Calculated properties

Q: What does B3LYP-D4/C-PCM with 12 explicit outer waters give for aqueous [FeCl2(OH)(H2O)]⁻ (tetrahedral, quintet)?
A: The average bond distance r(Fe–Cl) is 2.362 Å, the Fe–O(H) bond length (avg.) is 1.943 Å, the average Fe–O_w bond distance is 2.089 Å, the n_HB donated to outer-shell waters is 3 and the number of H-bonds accepted from outer-shell waters is 5.

Task: estimate the B3LYP-D4/C-PCM with 12 explicit outer waters result for the aqueous species FeCl(OH)(H₂O)₄⁺ (octahedral, sextet).
Answer: average bond distance r(Fe–Cl) 2.325 Å, Fe–O(H) bond length (avg.) 1.895 Å, average Fe–O_w bond distance 2.123 Å, n_HB donated to outer-shell waters 9 and number of H-bonds accepted from outer-shell waters 3